Computed values

| compound | symmetry | functional | theoretical E_gap [eV] |
|---|---|---|---|
| spinel Al2CdO4 | Fd-3m, cubic | HSE | 4.5 |